Simulation summary

* Ta₂EuO₆ (space group P4/mmm), neutral Ta-on-Eu antisite defect (Ta_Eu), relative to the pure elements, supercell of 36 atoms: PBEsol formation energy 7.16 eV
* CaMg8Rh4 (space group C2/m), neutral B interstitial, 26-atom cell, from the pure elements: r2SCAN formation energy 0.59 eV
* Cu₃Zr (space group C2/m), neutral Cu vacancy (V_Cu) (site 2 of 3), 36-site supercell, μ_Zr at the Zr-rich limit: vdW-DF-C09 (remark: doubtful: it includes the strain energy of another functional's geometry) formation energy 1.40 eV
* Zn₆Cu₅ (space group Immm), neutral Zn-on-Cu antisite defect (Zn_Cu) (site 2 of 3), 33-site supercell, μ_Cu at the Cu-rich limit: PET-OMat-S (machine-learned potential) formation energy 0.30 eV
* Ca₆GeO₈ (space group Fm3̄m), neutral interstitial Li atom (Liᵢ), relative to the pure elements, supercell of 30 atoms: r2SCAN formation energy -0.15 eV
* Y₂CaTe₃ (space group P3̄m1), neutral Te-on-Ca antisite defect (Te_Ca), relative to the pure elements, supercell of 24 atoms: PBEsol formation energy 2.86 eV
* Al₂CuPt₂Ru (space group P4̄m2), neutral Al self-interstitial (Alᵢ), relative to the pure elements, supercell of 24 atoms: r²SCAN+SOC (remark: doubtful: it includes the strain energy of another functional's geometry) formation energy -2.99 eV
* VNiGa (space group P63/mmc), neutral Ga-on-Ni antisite, 36-atom cell, from the pure elements: r2SCAN (remark: doubtful) formation energy 0.71 eV
* Zn₄Ni₃Pt (space group Pmmm), neutral Ni vacancy (V_Ni) (next to 2 Ni, 2 Pt and 8 Zn), relative to the pure elements, supercell of 32 atoms: MACE-MPA-0 (machine-learned potential) formation energy 0.86 eV
* La8Ge3Se5 (space group R-3m), neutral Se vacancy (site 3 of 3), 32-atom cell, from the pure elements: PET-OMAD-S (machine-learned potential) formation energy 3.52 eV
* Sn₂CdPb₃S₆ (space group P1̄), neutral Sn-on-Pb antisite defect (Sn_Pb) (site 1 of 2), relative to the pure elements, supercell of 36 atoms: BEEF-vdW (remark: doubtful: it includes the strain energy of another functional's geometry) formation energy 0.23 eV
* Ag2In2GeO6 (space group C2/m), neutral O vacancy (4-fold site), 33-atom cell, from the pure elements: LDA (remark: doubtful: it includes the strain energy of another functional's geometry) formation energy 3.71 eV